[r2SCAN+U] CoTeO3 in R-3: highest magnetic moment on any atom = 2.61 μB, Js = 0.00 T, energy advantage of parallel spin alignment over the best alternative arrangement = -5 meV per magnetic atom